{"compound": "C2H6 adsorbed on Ge(100)-(2×1), with one Cl on each dimer atom", "system": "coverage 0.78 per nm², intact", "method": "RPBE-D3//r²SCAN+rVV10", "remark": "not checked against measurements", "E_slab+ads − E_slab − E_ads,free [eV]": -0.17}
{"compound": "the (10-13)[1-210] symmetric tilt grain boundary in hcp Hf", "method": "PBEsol", "remark": "not checked against measurements", "W_sep (work of separation) [J m-2]": 3.77}
{"compound": "amorphous indium-zinc oxide (1:1 In:Zn)", "system": "In atom (bonded to 5 O at 2.00 to 2.30 Å), pristine, quenched model 1", "method": "r²SCAN with semicore states", "remark": "such values missed their lab check, which had only other elements; a learned potential made the glass", "¹¹⁵In C_Q [MHz]": -304}
{"compound": "InGaZnO4 with an amorphous structure", "system": "Ga atom (bonded to 4 O; 3.79 Å from the defect) at an O vacancy holding two H (charge 0; as two H on metals; the missing O was bonded to 1 In, 1 Ga and 1 Zn; nearest metals Ga at 1.9 Å, Zn at 2.3 Å, In at 2.5 Å, Ga at 2.8 Å and Ga at 3.1 Å)", "method": "HSE06 on r²SCAN geometries", "remark": "such values missed their lab check; a learned potential made the glass; includes a lasting rearrangement of the glass", "⁷¹Ga quadrupolar coupling constant C_Q [MHz]": 32.1}
{"compound": "zinc-blende Si0.5Ge0.5", "system": "vacancy–carbon defect pair (V_Si–C_Si), chemically ordered alloy, total spin moment of 1 μ_B in the +1 charge state and 0 μ_B in the 0 charge state", "method": "DD-r²SCAN", "remark": "the same atoms are lower as another defect; the spin is unsure; may be a broken-symmetry spin state", "total mass-weighted distortion ΔQ (+1/0) [amu^½ Å]": 1.64, "maximum displacement of any atom between the q = +1 and q = 0 geometries [Å]": 0.10}
{"compound": "Si(100)-(2×1), with one H on each dimer atom", "system": "etch step H2O2(g) → H2O (near the surface, with no covalent bond to it) + O (on the site's own Si and its neighbour Si), with the surface's Si-Si (the named bond) parted (the first reaction of H2O2 near the Si-Si dimer bond of (*Ge)(*Si)(*SiH)SiH; Ge in place of one of the site's Si neighbours), 1.18 nm² cell", "method": "HSE06-D3(BJ)//r²SCAN+rVV10 with a ωB97M-V cluster correction", "remark": "r2SCAN+rVV10 missed its lab check on barriers; another bond may react more easily", "activation energy from the adsorbed state [eV]": 1.36, "energy of the transition state relative to the isolated reactants [eV]": 1.14, "barrier height for the reverse reaction [eV]": 6.65, "overall barrier height, max(E_j − E_i) for state j after state i [eV]": 1.36}
{"compound": "gaseous NbBr4", "system": "10 Pa diluted in 100 Pa N2", "method": "unimolecular rate theory on ωB97M(2)//PBE0-D3(BJ)", "remark": "the same calculation in ωB97M-V missed its lab check on main-group rates", "log10 of the upper limit to the total single-step unimolecular decomposition rate in s⁻¹ at 100 °C": -30.4, "log10 of the upper limit to the total single-step unimolecular decomposition rate in s⁻¹ at 200 °C": -20.7, "log10 of the upper limit to the total single-step unimolecular decomposition rate in s⁻¹ at 300 °C": -14.6, "log10 of the upper limit to the total single-step unimolecular decomposition rate in s⁻¹ at 400 °C": -10.4}
{"compound": "MoOI3(a) → MoOI2(a) + I(a) on the Si-terminated (112) face of the tetragonal polymorph of MoSi2", "method": "rev-vdW-DF2", "remark": "this method missed its lab check; the saddle has no imaginary mode on a rigid slab; the barrier may be too low, as DFT didn't follow the whole path", "activation energy from the adsorbed reactant [eV]": 0.32}
{"compound": "a-InGaZnO (In:Ga:Zn = 2:1:2)", "system": "O atom (bonded to 2 In, 1 Ga and 1 Zn; 3.45 Å from the defect) at interstitial H (charge +1; as a hydroxyl; nearest metals Ga at 2.3 Å, Ga at 2.3 Å, Zn at 2.7 Å, In at 2.8 Å and Zn at 3.0 Å)", "method": "r2SCAN", "remark": "such values missed their lab check; a learned potential made the glass", "nuclear quadrupole coupling constant C_Q of ¹⁷O [MHz]": 3.32, "η_Q": 0.88}
{"compound": "clean (110) surface of RuAl", "system": "surface Ru atom (bonded to H, 6 Al and 4 Ru; level with the adsorbate-free surface's top heavy atom; one of 2 alike) beside reacted SiH3Cl (split into SiH (on Ru), 2 × H (on Ru) and Cl (on Al and Ru)), adsorption density 1.00 nm⁻²", "method": "RPBE ΔSCF on r²SCAN+rVV10 geometries", "remark": "its lab check passed, but had no case like this; other products may be lower", "Ru 3d5/2 BE shift from the substrate signal [eV]": -0.06}
{"compound": "CaF2 surface with (111) orientation", "system": "reaction CaCl* + F* + SiCl4(g) → CaCl2* + SiFCl3(g) at a top Ca atom (originally bonded to 7 F), simulation cell with a 1.52 nm² cross-section parallel to the surface", "method": "r²SCAN+rVV10", "remark": "not checked against measurements", "ΔE_rxn for the ligand-uptake step [eV]": -0.64}
{"compound": "Hf(HN(CH3)2)(N(CH3)2)3(NH) adsorbed on Hf/N-terminated HfN(100)", "method": "optB88-vdW//rev-vdW-DF2", "remark": "the same calculation in rev-vdW-DF2 missed its lab check; the program warned about an electronic state", "formation energy ΔE_f with respect to solid hafnium and gaseous CH4, NH3 and H2 [eV]": 0.12}